DFT results

Task: estimate the PBEsol on HSE06 geometries result for a nitrogen vacancy (V_N) in sinoite (Si₂N₂O) (charge +2, spin 1/2, about C1 symmetry, nucleus: Si with 1 O at 1.67 Å and 3 N at 1.71 to 1.72 Å, 5.17 Å from the atom with the most spin) (remark: this charge is never the stable one).
Answer: spin density integrated over the atom's Voronoi cell 0.004 electrons

Task: estimate the HSE06 result for titanium incorporated on the hafnium sublattice (Ti_Hf) in monoclinic HfO₂ (P2₁/c) (charge -1, spin 1/2, about C1 symmetry, nucleus: Hf with 7 O at 2.07 to 2.26 Å, 3.42 Å from the atom with the most spin).
Answer: spin density integrated over the atom's Voronoi cell 0.002 electrons and integrated d spin density inside the atomic PAW sphere 0.002 electrons

Task: estimate the HSE06 result for an oxygen interstitial defect paired with a substitutional indium impurity (Oᵢ–In_Si) in diamond cubic Si (Fd3̄m) (charge 0, spin 1/2, about Cs symmetry, nucleus: Si with 1 O at 1.64 Å and 3 Si at 2.33 to 2.35 Å, 3.18 Å from the atom with the most spin).
Answer: spin density integrated over the atom's Voronoi cell 0.009 electrons, Ns↑ − Ns↓ in the atom's PAW sphere 0.002 electrons, atomic p spin population ρp (PAW sphere) 0.005 electrons and integrated d spin density inside the atomic PAW sphere 0.001 electrons

Task: estimate the r²SCAN on HSE06 geometries result for an oxygen vacancy paired with germanium incorporated on the aluminum sublattice (V_O–Ge_Al) in corundum (Al₂O₃) (charge -2, spin 1/2, about C1 symmetry, nucleus: Ge with 2 O at 2.13 to 2.41 Å and 2 Al at 2.34 to 2.36 Å, part of the defect and with the most spin).
Answer: spin density integrated over the atom's Voronoi cell 0.507 electrons

Task: estimate the r²SCAN on HSE06 geometries result for Ti on Si's site next to a vacancy of C in 4H-SiC (P63mc) (4H polytype, charge +1, spin 1/2, on the hexagonal site of C and the quasi-cubic site of Si, about Cs symmetry, nucleus: Ti with 3 C at 2.00 to 2.13 Å, part of the defect and with the most spin).
Answer: spin density integrated over the atom's Voronoi cell 0.402 electrons

Q: What does r²SCAN on HSE06 geometries give for a hydrogen interstitial defect paired with an oxygen vacancy (Hᵢ–V_O) in zircon-type HfSiO₄ (charge 0, spin 1/2, about Cs symmetry, nucleus: Si with 4 O at 1.62 to 1.63 Å, 3.6 Å from the atom with the most spin) (remark: this charge is never the stable one)?
A: The spin density integrated over the atom's Voronoi cell is 0.010 electrons.

Q: What does PBEsol on HSE06 geometries give for a nitrogen vacancy paired with silicon on the nitrogen site (V_N–Si_N) in β-Si₃N₄ (charge -3, spin 1/2, on the N site with 3 Si at a mean 1.74 Å and the N site with 3 Si at a mean 1.74 Å, about C1 symmetry, nucleus: Si with 3 Si at 2.18 to 2.20 Å, part of the defect, 3.39 Å from the atom with the most spin)?
A: The spin density integrated over the atom's Voronoi cell is 0.047 electrons.

Q: What does DD-PBE0 on HSE06 geometries give for a carbon interstitial defect (Cᵢ) in α-quartz SiO₂ (P3₂21) (charge +1, spin 1/2, about C1 symmetry, nucleus: Si with 3 O at 1.58 Å and 1 C at 1.97 Å, 2.69 Å from the atom with the most spin) (remark: a lower, rearranged state exists)?
A: The spin density integrated over the atom's Voronoi cell is 0.097 electrons.

Q: What does DD-PBE0 on HSE06 geometries give for a fluorine interstitial defect paired with a germanium vacancy (Fᵢ–V_Ge) in zinc-blende Si₀.₅Ge₀.₅ (an ordered alloy, charge -1, spin 1, about Cs symmetry, nucleus: Si with 4 Ge at 2.39 to 2.40 Å, 2.39 Å from the atom with the most spin, mean of 2 alike)?
A: The spin density integrated over the atom's Voronoi cell is 0.039 electrons.